DFT results

1. cubic Zr3ZnO (space group Pm-3m, no. 221): r2SCAN total magnetic moment per atom 0.0 μ_B/atom